{"compound": "RhSi4As4", "space_group": "P1", "method": "r2SCAN", "remark": "metallic, and in good metals electrons carry most of the heat", "bulk over shear modulus": 2.08, "longitudinal sound speed [km/s]": 5.49, "transverse sound speed [km/s]": 2.97, "mean sound speed [km/s]": 3.31, "Debye temperature [K]": 369, "minimum lattice thermal conductivity [W/(m K)]": 0.89}
{"compound": "LaInMo2O8", "space_group": "P-3m1, No. 164", "method": "r²SCAN+U", "bulk over shear modulus": 3.21, "longitudinal sound speed [km/s]": 3.32, "transverse sound speed [km/s]": 1.56, "mean sound speed [km/s]": 1.75, "Debye temperature [K]": 191, "minimum lattice thermal conductivity [W/(m K)]": 0.48}